Simulation summary

Formula, Symmetry, Case, Theory, Remark, Result
intermetallic BaSr2Cu, R3m, "substitutional La on the Sr site (LaSr) (site 2 of 2), substituted fraction x = 1/14", HSE06, -, energy of substitution 0.22 eV
As3 In5 N1 Sb1, R3m, -, HSE06, -, density of states within about 0.4 eV of the Fermi energy 0.061 states/eV per atom
As1 La1 Ni1 Rh1 Sn1, P4/nmm, -, HSEsol, -, density of states within about 0.2 eV of the Fermi energy 0.415 states/eV per atom
Au1 F12 Sb2, P-1, -, LDA, -, density of states within about 0.4 eV of the Fermi energy 0.188 states/eV per atom
C1 Hf2 N3 Ti2, P4/mmm, "neutral Hf antisite on the Ti site (HfTi), 32 atoms per supercell", r2SCAN, -, mean outward displacement of first-shell atoms from the defect site 0.021 Å; largest host-atom relaxation distance 0.040 Å
CaZn2Bi2, P-3m1, -, HSE06, doubtful: it includes the strain energy of another functional's geometry, heat of formation -0.38 eV atom⁻¹
ordered In0.25Al0.75P0.5As0.5 (11-20), R3m, 4.0 Å slab, rev-vdW-DF2, -, E_vac − E_CBM 3.67 eV
intermetallic Ti5WCo4 (110), P4/mmm, 8.5 Å slab, r2SCAN+rVV10, -, specific surface energy 2.43 J/m^2
AuAg4Sn, Amm2, "(110) surface, 7.7 Å film", AM05, doubtful: it includes the strain energy of another functional's geometry, specific surface energy 0.89 J/m^2
CoPt8, I4/mmm, "(110) surface, 17.5 Å film", r2SCAN, "doubtful: the cells may be in different spin or electronic states, so their differences needn't come from the stated change", specific surface energy 1.99 J/m^2
Br1 Cu1 I2, P2_1/m, -, PBEsol, -, directional harmonic mean hole mass ⟨1/m_h*⟩⁻¹ 1.258 m₀; polycrystalline shear modulus in the Voigt-Reuss-Hill approximation 9.29 GPa; Hill-averaged Young's modulus 23.57 GPa; ν_H 0.268; polycrystalline P-wave velocity 2.357 km/s; isotropic aggregate V_S 1.326 km/s
ZrMoSeTe3, P3m1, "P substituting for Te (site 3 of 3), 1 in 12", r2SCAN+rVV10, -, density of states within about 0.4 eV of the Fermi energy 0.302 states/eV per atom
Sb4 Te3, R-3m, "substitutional Mg on the Sb site (MgSb) (6-fold site), substituted fraction x = 1/16", mBEEF, -, energy of substitution -1.65 eV
InAl2Se3, C2/m, -, LDA, -, calculated E_gap 1.14 eV
C15b MgLaNi4, -, "substitutional Zn on the Mg site (ZnMg), substituted fraction x = 1/4", r2SCAN, -, density of states within about 0.4 eV of the Fermi energy 0.800 states/eV per atom
intermetallic PtNi2Ga (100), I-4m2, 5.6 Å slab, r2SCAN, -, WF 4.93 eV
intermetallic Ag4Al5 (100), P-1, 4.0 Å slab, MACE-MPA-0 (machine-learned potential), -, specific surface energy 0.85 J/m^2
Nb2Rh9Zn, P4/mmm, -, N12, -, density of states within about 0.4 eV of the Fermi energy 0.896 states/eV per atom
barium magnesium aluminum silicide BaMgAl2Si, Imm2, "neutral Mg antisite on the Al site (MgAl) (4-fold site), 25-atom cell, chemical potentials of the pure elements", r2SCAN+D3(BJ)-ATM, -, defect formation energy -0.11 eV
intermetallic Fe2PtPd, P4/mmm, -, GAM, -, calculated E_gap 0.00 eV
fluorite-type NiSi2, -, -, PBEsol, -, calculated E_gap 0.00 eV
ordered AgTe0.5S1.5 (010), Cc, 11.4 Å slab, HSE06, -, specific surface energy 0.20 J/m^2
Mo1 S3 Ta1 Te1, P2/m, -, rVV10, -, V/N 21.0 Å3/atom
calcium tin oxide CaSnO3, Pnma, "(100) face, 11.4 Å slab", LDA, -, calculated smallest direct gap 1.483 eV
ordered Hf0.25Zr0.5Ti0.25S2, -, freestanding sheet, vdW-DF2, -, ionization energy 6.66 eV
Ge1 Mn4 S8, -, "(001)-oriented slab, slab thickness of about 14 Å, indexed in the ordered cell, S atoms nearest the surface replaced with Se", PBEsol, -, calculated E_gap 0.00 eV
SiTe2, C2/c, "B substituting for Si, 1 in 12", PBEsol+D3, doubtful: it includes the strain energy of another functional's geometry, energy of substitution 1.36 eV
As3 Ga1 In6 P4, Cm, "substitutional Ge on the As site (GeAs) (next to 4 In), substituted fraction x = 1/9", r2SCAN, -, lattice parameter a 7.249 Å; b lattice parameter 4.184 Å; lattice parameter c 24.22 Å; average distance from the dopant site to its 4 nearest neighbors 2.594 Å; relative change in volume per atom 0.043 %
titanium vanadium tin selenide TiVSn2Se8, P1, "substitutional As on the Se site (As(Se)) (site 6 of 8), substituted fraction x = 1/16", rVV10, -, energy of substitution 0.72 eV
lanthanum palladium germanide LaPdGe2, -, "(001)-oriented slab, thickness: approx. 9 Å", HSE06, -, WF 3.89 eV
intermetallic WMnPd14, P4/mmm, "neutral Pd monovacancy (VPd) (site 3 of 5), 32-atom cell, chemical potentials of the pure elements", MACE-MPA-0 (machine-learned potential), -, defect formation energy 1.42 eV
intermetallic YTi2Co3, P4/mmm, -, PBEsol, -, density of states within about 0.2 eV of the Fermi energy 0.926 states/eV per atom; polycrystalline shear modulus in the Voigt-Reuss-Hill approximation 54.62 GPa; Hill-averaged Young's modulus 146.4 GPa; C11 234.9 GPa; C12 109.7 GPa; C13 105.3 GPa